When Zr5Mn4Ru (P4/mmm, #123) is calculated with DFT-PBEsol, the ρ is 8.113 g/cc, the mean nearest-neighbor separation is 2.735 angstrom, the unit-cell parameter a is 3.169 angstrom, the cell parameter along the c axis is 15.84 angstrom and the mean radius of the first coordination shell around the zirconium site is 2.845 angstrom. When Bi2SSeTe (Pm, #6) is calculated with r2SCAN+rVV10 (remark: doubtful: it includes the strain energy of another functional's geometry), the enthalpy of formation is -0.4 eV atom⁻¹. We ran PET-OMat-S (machine-learned potential) on InGaSb2 (P4/mmm) (remark: without LO-TO splitting) and found that its highest optical phonon frequency at Γ is 146 1/cm. We ran HSE06+D3(BJ) on AsSeF (P2_1, #4) and found that its enthalpy of formation is -0.9 eV atom⁻¹. When K2LiMoO3F3 (R3, #146) is calculated with DFT-HSE06, the ρ is 3.080 g/cc, the mean nearest-neighbor separation is 2.054 angstrom, the unit-cell parameter a is 5.592 angstrom, the cell parameter along the c axis is 17.08 angstrom and the ⟨d⟩ from the K site to its 6 NNs is 2.676 angstrom. We ran DFT-HSE06 on Tl2SnH5F (I4mm) and found that its computed band gap is 2.4 eV. When MgCdCo2O4 (Cmmm, #65) is calculated with DFT (LDA) (remark: doubtful: it includes the strain energy of another functional's geometry), the enthalpy of formation is -1.3 eV atom⁻¹. We ran PET-MAD-S 1.6+D3(BJ) (machine-learned potential) on C4H8N2O2Se (P-1, #2) (-1% isotropic strain within the (010) plane) and found that its atomic volume is 10 Å³ per atom. We ran DFT-PBEsol on CaIn2CdCl6 (R3, #146) and found that its orientationally averaged effective hole mass (harmonic average) is 2.516 m_0. When Ca2BiI (P4/mmm, #123) is calculated with TM, the enthalpy of formation is -1.2 eV atom⁻¹. We ran TPSS on CdIn2SiO6 (R3, #146) and found that its computed minimum direct band gap is 1.423 eV. We ran r2SCAN+rVV10 on FePdSe4 (C2/m) (spins parallel) (remark: doubtful) and found that its atomic volume is 20 Å³ per atom. When Te2Se (P63mc) (+3% uniaxial strain along [0001]) is calculated with rev-vdW-DF2, the atomic volume is 31 Å³ per atom. We ran DFT-r2SCAN on LaAgZn2Si (Imm2) and found that its ρ is 6.888 g/cc, its mean nearest-neighbor separation is 2.651 angstrom, its unit-cell parameter a is 4.230 angstrom, its lattice constant b is 4.323 angstrom, its cell parameter along the c axis is 10.70 angstrom and its ⟨d⟩ from the Ag site to its 4 NNs is 2.590 angstrom. We ran r2SCAN+rVV10 on α-CW2 (P-3m1, #164) and found that its atomic volume is 12 Å³ per atom. We ran mBEEF on Co6NiSn2Si2 (P3m1, #156) (remark: doubtful: it includes the strain energy of another functional's geometry) and found that its enthalpy of formation is -0.2 eV atom⁻¹. We ran DFT-r2SCAN on Nb17O47 (P2/m, #10) (remark: doubtful: it includes the strain energy of another functional's geometry) and found that its enthalpy of formation is -2.6 eV atom⁻¹. When TlAlPAs (Cm, #8) is calculated with evGW0@r2SCAN, the computed band gap is 0.9 eV. We ran DFT-r2SCAN on Ga2AlAs3 (Cmc2_1, #36) and found that its unit-cell parameter a is 4.003 angstrom, its lattice constant b is 20.75 angstrom, its cell parameter along the c axis is 6.590 angstrom, its ρ is 4.745 g/cc and its mean nearest-neighbor separation is 2.451 angstrom. We ran MS-PBEl on CoAl6 (R-3m, #166) (opposite spins on successive (11-20) layers) and found that its magnetic moment is 0.0 μB per atom. When BeZn4Se5 (I-4, #82) is calculated with DFT-PBEsol, the atomic volume is 21 Å³ per atom. When Hf2S3Te (C2/m) is calculated with rev-vdW-DF2, the computed band gap is 0.0 eV. When Cs2Li2RhO4 (Immm, #71) (+3% isotropic strain within the (001) plane) is calculated with DFT-PBEsol, the atomic volume is 16 Å³ per atom. When FeCo3Au3 (R3m, #160) is calculated with MACE-MPA-0 (machine-learned potential) (remark: without LO-TO splitting), the highest optical phonon frequency at Γ is 206 1/cm.